Simulation summary

orthorhombic BrNRe [Pmmn]
functional: r²SCAN+rVV10
magnetic moment: 0.00 μ_B/atom

orthorhombic CdGeMnO₄ [Pnma]
functional: r²SCAN+U+rVV10
heat of formation: -1.81 eV atom⁻¹

orthorhombic titanium tantalum carbide TiTa₃C [Pmn2₁]
functional: DFT-r2SCAN
density: 12.96 g cm⁻³
decomposition energy (negative if stable): 85 meV/atom
E_coh per atom: 7.59 eV atom⁻¹
DOS at E_F: 0.86 per eV per atom

Ce3EuErN5 [C2/m]
functional: DFT-r2SCAN
atomic volume: 15.9 Å³ per atom